Calculated properties

PET-OMat-S (machine-learned potential) gives LaIr3GeSi (P-6m2) a total energy with respect to the P6/mmm-ordered phase of 14.05 meV atom⁻¹.